DFT results

- ZnInGaO4 (IGZO) (R3m, no. 160), W substitutional on In (W_In), ordered host, 1×10²⁰ defects per cm³ in charge state +3, excluding free-carrier scattering: PBEsol (partly with r2SCAN force constants) + T-matrix and Boltzmann transport (remark: the same calculation in r2SCAN missed its lab check on dopants that give free carriers; the defect's scattering is probably a little low; the change in the bonds probably reaches beyond the atoms calculated; the real, disordered material conducts heat much less well) mean phonon-defect scattering rate from the force-constant change alone (1.5 THz) 48 ns⁻¹, mean phonon-defect scattering rate from the force-constant change alone (2 THz) 200 ns⁻¹